DFT results

A Nb_{Sn} center in rutile tin(IV) oxide (P4₂/mnm) was studied in hybrid DFT (HSE06) (remark: further charges may be stable), where its transition level below conduction band (+1/0) equals 0.03 eV. The (110) facet of SrMnSbF (P4/nmm) (terminated by a half-occupied layer of MnF, with SrSb beneath) was studied in DFT (r2SCAN), where its surface energy equals 1.00 J/m². Within DD-RSH-CAM, a Vac_{Se} center in ordered CdTe₀.₅Se₀.₅ (P4̄m2) (remark: further charges may be stable) is found to have a transition level above valence band (+2/0) of 1.25 eV and a transition level below conduction band (+2/0) of 0.52 eV. Within r2SCAN with HSE06 band edges, a Pbᵢ center in PX-phase lead(II) titanate (remark: further charges may be stable) is found to have a unpaired electrons (charge +2) of 0.00, a unpaired electrons (charge +1) of 1 and a unpaired electrons (charge 0) of 0.00. Within DFT (r2SCAN), the (001) facet of scandium iron germanide (Sc₂FeGe₂) (C2/m) (Sc-terminated, with Ge beneath) is found to have a surface energy of 1.28 J/m². The (101̄0) facet of yttrium indium nitride (Y₉In₃N₂) (P3̄m1) (YIn-terminated, with 2 Y beneath and, on the other side, terminated by 2 Y, with YInN, 2 Y and YInN beneath) was studied in DFT (r2SCAN), where its mean surface energy equals 1.16 J/m² and its mean tensile surface stress averaged over directions equals 1.1 N/m. Within r2SCAN with HSE06 band edges, a Mo_{In} center in indium molybdenum oxide (In₂MoO₆) (P4₂/mnm) (remark: further charges may be stable; Its formation energy is below zero at every Fermi level, so either the crystal takes up this defect in bulk, or a competing phase that would limit it isn't listed) is found to have a transition level above valence band (+3/+2) of 1.83 eV and a transition level below conduction band (+3/+2) of 0.49 eV. The (101) facet of chalcopyrite copper iron disulfide (Cu-terminated, with S and Cu beneath and, on the other side, S-terminated, with Fe, S and Fe beneath) was studied in DFT (r2SCAN), where its mean surface energy equals 0.66 J/m² and its mean tensile surface stress averaged over directions equals -0.2 N/m. Within r2SCAN with HSE06 band edges, a N_{O} center in ordered Mg₀.₈Zn₀.₂O (C2/m) (4i Wyckoff site with reduced coordinates (0.4, 0, 0.1)) is found to have a transition level above valence band (0/-1) of 2.14 eV and a transition level below conduction band (0/-1) of 3.26 eV. The (21̄1̄3) facet of bismuth magnesium manganese oxide (BiMg₂MnO₆) (R3) (Bi-terminated, with 2 O beneath) was studied in DFT (r2SCAN), where its work function equals 3.94 eV. Within hybrid DFT (HSE06), the (110) facet of manganese gallium fluoride (MnGa₂F₆) (C2/c) (F-terminated, with Ga and F beneath, from the bulk band edges) is found to have an ionization potential of 8.73 eV. Within r2SCAN+rVV10 with HSE06 band edges, a Vac_{O} center in anti-Ruddlesden-Popper Ba₄Sb₂O (I4/mmm) (remark: further charges may be stable; The perfect crystal gains by a distortion that a defect or a carrier set off in another calculation, so it is probably unstable at 0 K, and these numbers are for the undistorted form) is found to have a zero phonon line (electron capture at charge +2) of 0.95 eV, a relaxation energy (electron capture at charge +2) of 0.34 eV, a mean phonon energy (electron capture at charge +2) of 15 meV, a lower bound on the Huang Rhys factor (electron capture at charge +2) of 21.8, a classical barrier to nonradiative capture (electron capture at charge +2) of 0.28 eV and an emission peak if radiative (electron capture at charge +2) of 0.62 eV. A hole trapped by its own lattice distortion in bismuth copper selenium oxide (P4/nmm) was studied in DFT (r2SCAN) (remark: no self-trapped carrier was found), where its trapping energy equals 0.00 eV. N_{B}-Mg_{B} in h-boron nitride was studied in hybrid DFT (HSE06) (remark: shallow levels aren't counted), where its highest stable charge equals 2 e. N on O's site next to Y on Zr's site in monoclinic ZrO2 (P21/c) was studied in hybrid DFT (HSE06), where its metastable transition level above valence band (0/-1) equals 2.25 eV, its metastable transition level below conduction band (0/-1) equals 2.95 eV, its metastable transition level above valence band (-1/-2) equals 1.85 eV and its metastable transition level below conduction band (-1/-2) equals 3.36 eV. Within r2SCAN with HSE06 band edges, a S_{F} center in strontium pentafluoroaluminate (P2₁/c) (Wyckoff position 4e at (0.22, 0.61, 0.85)) (remark: further charges may be stable) is found to have a unpaired electrons (charge +3) of 0.00, a unpaired electrons (charge +2) of 1, a unpaired electrons (charge +1) of 0.00, a unpaired electrons (charge 0) of 1 and a unpaired electrons (charge -1) of 0.00.